bare Ru(0001) surface versus a methylated amorphous SiO2 surface used to model SiOCH, with 2.8 Si-CH3 and 1.4 OH per nm², initial uptake of (ethylcyclopentadienyl)(pyrrolyl)ruthenium after the inhibitor acetylacetone (enol) (100 Pa; a full layer wherever it stays), under 10 Pa of precursor / transition-state theory on r2SCAN+rVV10 (no better than guessing on published processes) (remark: this method missed its lab check on sticking probabilities; first steps on ideal surfaces, not a film's selectivity; one patch of a glass that a learned potential made; the limits are for a further step that takes 1 s or no time; the slab may have a lower form; this approach missed its lab check on selectivity; uptake on Ru(0001) is rough) / lower bound on the uptake rate on Ru(0001) relative to that on SiOCH at 150 °C, as log10: -4.6 / lower bound on the uptake rate on Ru(0001) relative to that on SiOCH at 250 °C, as log10: -4.7 / lower bound on the uptake rate on Ru(0001) relative to that on SiOCH at 350 °C, as log10: -4.6 / upper limit of the common logarithm of the uptake rate on Ru(0001) divided by that on SiOCH, 150 °C: -2.5 / upper limit of the common logarithm of the uptake rate on Ru(0001) divided by that on SiOCH, 250 °C: -2.9 / upper limit of the common logarithm of the uptake rate on Ru(0001) divided by that on SiOCH, 350 °C: -3.1